Task: estimate the PBEsol result for alpha-ThSi2-type LaSi₂ (remark: without LO-TO splitting).
Answer: ω_max(Γ) 413 cm⁻¹

Task: estimate the PBEsol result for BaCaSi4 (space group I-4m2) (remark: without LO-TO splitting).
Answer: ω_max(Γ) 467 cm⁻¹